Pd in place of one Nb atom in the top plane of the Nb(110) surface
functional: rev-vdW-DF2
remark: this method missed its lab check on pure metals
Pd_Nb defect formation energy with chemical potentials from solid Pd and solid Nb: -1.04 eV
segregation energy E<sub>seg</sub> with respect to the same type of site at a depth of 4.6 Å (negative if this site is favoured): -0.16 eV

monoclinic Ga<sub>2</sub>O<sub>3</sub>, Mg replacing Ga adjacent to Zn replacing Ga, charge 0, spin 1, on the Ga site with 4 O at a mean 1.84 Å and the Ga site with 6 O at a mean 2.00 Å, about C1 symmetry
functional: PBEsol on HSE06 geometries
remark: the ground state is unsure
total spin population on the Ga atoms: -0.03 electrons
total spin population on the Mg atoms: 0.00 electrons
total spin population on the O atoms: 2.00 electrons
total spin population on the Zn atoms: 0.03 electrons

ordered Hf<sub>0.5</sub>Zr<sub>0.5</sub>O<sub>2</sub> (Pc), O vacancy adjacent to H in an interstitial position, on the O site with 2 Hf + 1 Zr neighbours at a mean 2.11 Å, net spin 1 μB at charge +2 and 0 μB at charge +1, in a metastable form at charge +1
functional: HISS + one-dimensional multiphonon theory with HSE06 coupling
remark: one charge is never the lowest (negative U); the pair isn't bound at some charges; other routes probably dominate; such values missed their lab check badly, and real capture can be far faster
electron capture cross-section σ<sub>n</sub> at 300 K via direct multiphonon emission, defect charge q = +2 before capture: 2.8e-15 cm²

bare tetragonal SrTiO3(001), SrO-ended, ordered monolayer of the amine C4H11N (R-NH2 → RNH2*, R = butyl)
functional: r2SCAN+rVV10 on rev-vdW-DF2 geometries
remark: this kind of calculation missed its lab check
coverage Γ with the lowest energy per adsorbed molecule (3.3 or 4.95): 3.30 molecules/nm²

(101) surface of α-cristobalite SiO<sub>2</sub> with a single-silanol density of 4.9 nm⁻², C atom (in C12H33N4Ti; bonded to 3 H and C; one of 4 alike) of reacted Ti(NEtMe)4 (turned into C12H33N4Ti (with H from the slab, on O)), coverage 0.61 per nm²
functional: r2SCAN ΔSCF on r2SCAN+rVV10 geometries
remark: not checked against measurements; other products may be lower
core-level C 1s binding-energy shift (relative to C bonded to 3 H and C in gaseous Ti(NEtMe)4): 0.14 eV

vacant N site near the interface of SiO<sub>2</sub> on both polar faces of GaN, 0.7 Å into the GaN from interface 2, the N face, (000-1), of GaN against SiO2, total charge +1, reaction: among the atoms of the N vacancy + H2, a step that breaks Ga-H and Si-H and forms Ga-H and Si-H
functional: HISS
remark: one path at one site in one model; a more direct path may be much lower; the products have a lower arrangement; not checked against measurements
E<sub>a</sub>,rev: 0.37 eV

GaSb (F-43m) with Ge on 1.56% of the Sb sites (2.7×10²⁰ cm⁻³), periodic array of neutral dopants, at the undoped r2SCAN+rVV10 lattice
functional: r²SCAN
remark: not checked against measurements
calculated energy gap change attributable purely to doping-induced lattice strain: 0.028 eV

amorphous Ga-Zn oxide (Ga:Zn = 2:1), Zn atom (bonded to 4 O; 3.42 Å from the defect) at interstitial H (charge -1; as a hydroxyl; nearest metals Ga at 2.4 Å, Ga at 2.5 Å, Ga at 2.6 Å, Ga at 2.8 Å and Zn at 3.0 Å)
functional: r²SCAN
remark: not checked against measurements; a learned potential made the glass; metals trap two of the electrons; includes a lasting rearrangement of the glass; without the cell's charged background, about 0.2 eV higher per unit of positive charge; with the core hole its sign may differ
initial-state zinc 1s core-electron binding energy minus its mean value in the film without defects: -0.56 eV
initial-state zinc 1s core-electron binding energy minus that of the same atom without the defect: 0.02 eV

decomposition step of surface-bound cyclic CCH<sub>2</sub>CHCHCCHCHCH to cyclic CCHCHCHCCHCHCH plus adsorbed H on Rh(100)
functional: optB88-vdW//rev-vdW-DF2
remark: not checked against measurements
ΔE<sub>rxn</sub> (species adsorbed separately): -0.08 eV

amorphous Ga-Zn oxide (Ga:Zn = 1:1), O atom (bonded to 2 Ga and 1 Zn at 1.79 to 1.94 Å), defect-free, quenched sample 4
functional: r2SCAN with semicore states
remark: such values missed their lab check; a learned potential made the glass
NQCC C_Q for ¹⁷O: 5.47 MHz

wurtzite GaN, As replacing N adjacent to Ca replacing Ga, in its lowest form at each charge
functional: HSE06
remark: not checked against measurements
formation energy relative to the unstrained crystal at -1.5% hydrostatic volume strain, charge +1, Fermi energy at the valence band edge: 486 meV
formation energy relative to the unstrained crystal at +1.5% hydrostatic volume strain, charge +1, Fermi energy at the valence band edge: -487 meV
strain-induced shift in formation energy under -2% in-plane biaxial strain on (001), q = +1, E<sub>F</sub> = E<sub>VBM</sub>: 888 meV
ΔE<sub>form</sub> (-1% strain, uniaxial stress ∥ [100], q = +1, E<sub>F</sub> at VBM, most stable orientation): 64 meV
ΔE<sub>form</sub> (+1% strain, uniaxial stress ∥ [100], q = +1, E<sub>F</sub> at VBM, most stable orientation): -226 meV

vapor-phase reaction of the acetylacetonate complex Cu(acac) with SiH<sub>2</sub>Cl<sub>2</sub> yielding CuH(SiHCl<sub>2</sub>)(acac), acac: acetylacetonate
functional: transition-state theory with Eckart tunneling on r2SCAN-D4//ωB97X-D3(BJ)
remark: the same calculation in ωB97M-V missed its lab check on rates; a lower saddle may exist; needs a change of spin, so may be far slower; may be far slower at low pressure; a path in another spin may be far faster
log10(k<sub>∞</sub>/cm³ molecule⁻¹ s⁻¹) at 100 °C on the triplet surface: -35.7
log10(k<sub>∞</sub>/cm³ molecule⁻¹ s⁻¹) at 200 °C on the triplet surface: -31.2
log10(k<sub>∞</sub>/cm³ molecule⁻¹ s⁻¹) at 300 °C on the triplet surface: -28.4
log10(k<sub>∞</sub>/cm³ molecule⁻¹ s⁻¹) at 400 °C on the triplet surface: -26.3